Formula; Space group; Case; Theory; Remark; Substitution energy E_sub [eV]
trigonal HgCdTe2; P3m1; Ga incorporated on the Hg sublattice, 1 in 9; PET-OMAD-S+D3(BJ) (machine-learned potential); -; -0.25
rhombohedral AlTiC2; R-3m; B incorporated on the C sublattice, 1 in 14; GGA-PBE; -; 0.70
orthorhombic PtIr7; Cmmm; Co incorporated on the Pt sublattice, 1 in 4; r²SCAN; -; -0.37
trigonal SnZrSSe3; P3m1; Cl incorporated on the S sublattice, 1 in 4; PBE+D3(BJ); -; -0.22
Sr3CrN3; P63/m; Fe substituting for Cr, 1 in 4; PET-OMat-S (machine-learned potential); -; 1.33
trigonal YLaO3; P-3m1; Cl incorporated on the O sublattice (next to 4 Y), 1 in 18; GGA-PBE; doubtful: it includes the strain energy of another functional's geometry; 4.76
monoclinic Ge2SiN4; Pm; O incorporated on the N sublattice (site 4 of 8), 1 in 16; GGA-PBEsol; -; 0.37
rhombohedral Al6C3N2; R-3m; Si incorporated on the N sublattice, 1 in 6; WC; doubtful: it includes the strain energy of another functional's geometry; 5.59
trigonal WHfCN; P3m1; Zr incorporated on the Hf sublattice, 1 in 9; GGA-PBE; -; 0.03
In3AlN4; Pm; Zn substituting for Al, 1 in 4; optB86b-vdW; doubtful: it includes the strain energy of another functional's geometry; 4.02
monoclinic Si6C5Ge; Cm; S incorporated on the C sublattice (site 3 of 5), 1 in 15; r²SCAN; -; 1.35
Ge3SiC; R3m; Sb substituting for Si (site 1 of 2), 1 in 8; GGA-PBEsol; -; 1.24
CdAl2S4; I-4; Ga substituting for Al (site 1 of 2), 1 in 10; LDA; -; 1.03
TaW3Si8; P4/mmm; Nb substituting for W (site 2 of 2), 1 in 6; optB88-vdW; doubtful: it includes the strain energy of another functional's geometry; -0.46
monoclinic Sb2O5; C2/c; As incorporated on the Sb sublattice, 1 in 8; r²SCAN; doubtful; 1.50
tetragonal MoTaN; P4/nmm; C incorporated on the N sublattice, 1 in 8; r²SCAN; -; 1.09